DFT results

Task: estimate the DFT (PBE) result for Ge4PbSi2Sn in I-4 (remark: doubtful: it includes the strain energy of another functional's geometry).
Answer: alloy formation enthalpy from the I-42m parent compounds SnSi3Ge4 and SnPb3Ge4 10.28 meV atom⁻¹